DFT results

Q: What does RPBE give for (22-43)[1-100] symmetric tilt grain boundary in hcp Zr (remark: the same calculation in r2SCAN missed its lab check; may depend on the cell's size; the boundary is a wide layer)?
A: The GB energy is 0.573 J m⁻².